[DFT (r2SCAN)] CsCl-type InLa [Pm-3m]: density ρ = 6.792 g/cm³, mean nearest-neighbor separation = 3.428 Å, lattice parameter a = 3.958 Å, ⟨d_NN⟩ (In site, 8-fold coordination) = 3.428 Å; vs lab value: a = 3.985 Å (CsCl type, 298 K)
[DFT (r2SCAN)] Ag₂MgHgF₆ [R3̄, no. 148]: density ρ = 6.740 g/cm³, mean nearest-neighbor separation = 2.086 Å, lattice parameter a = 5.922 Å, ⟨d_NN⟩ (Ag site, 6-fold coordination) = 2.568 Å